ordered PdTe$_{0.5}$Se$_{1.5}$ (Pc), neutral antisite Se on the Pd sublattice (next to 4 Se and 2 Te), vs. pure elements, 24 atoms/cell; DFT-r2SCAN (remark: doubtful: it includes the strain energy of another functional's geometry); E$_{f}$ 2.63 eV
zinc-blende ZnS (F-43m), Ni substituting for Zn, 1 in 16; r²SCAN+rVV10; total spin moment per cell 2 μ_B; maximum spin magnetic moment on a single atom 1.339 μ_B